DFT results

KMgLaWO6 [F-43m, no. 216] by LDA (remark: doubtful) → orientationally averaged effective hole mass (harmonic average) 1.490 m_e
anatase (TiO2) by vdW-DF → orientationally averaged effective hole mass (harmonic average) 1.523 m_e; vs measured: hole mass 0.8 m_e (anatase)
Cs2PbMgBr6 [Pmm2] by LDA → orientationally averaged effective hole mass (harmonic average) 0.258 m_e
Li2HgGeO4 [C2221, no. 20] by PBE (remark: doubtful) → orientationally averaged effective hole mass (harmonic average) 2.039 m_e
YLuTa2O8 [P2, no. 3], +1.2% biaxial strain parallel to (010) by PBEsol → orientationally averaged effective hole mass (harmonic average) 1.849 m_e, E_strain 3.457 meV per atom, half-trace of the in-plane stress tensor (compression negative) 4.004 GPa
LiInPI [R3m] by optB88-vdW (remark: doubtful) → orientationally averaged effective hole mass (harmonic average) 0.371 m_e
ZnSnS2 [R3m] by r²SCAN → orientationally averaged effective hole mass (harmonic average) 0.663 m_e
CaMgCl4 [P4/mmm, no. 123] by PBE (remark: doubtful) → orientationally averaged effective hole mass (harmonic average) 0.943 m_e
BaCaTi2O6 [P4/mmm], at 4 GPa by r²SCAN (remark: doubtful) → orientationally averaged effective hole mass (harmonic average) 1.199 m_e
Si2GeO6 [C222] by PBE (remark: doubtful) → orientationally averaged effective hole mass (harmonic average) 2.801 m_e
AlVS4 [I-4, no. 82], lattice fixed to that of AlVSe4 by PBEsol → orientationally averaged effective hole mass (harmonic average) 1.131 m_e
CaZnO2 [R3m, no. 160], R3m atomic arrangement with 38% mixed pairs by r²SCAN+D3(BJ)-ATM (remark: doubtful) → orientationally averaged effective hole mass (harmonic average) 1.273 m_e